Simulation summary

Compound, Space group, System, Functional, Result
tetragonal In₂Rh₃Nb, No. 123, -, HSE12s, volume 15.9 Å³/atom
orthorhombic WSSe, No. 62, "two-dimensional crystal, 2 layers", rVV10, electron affinity 3.97 eV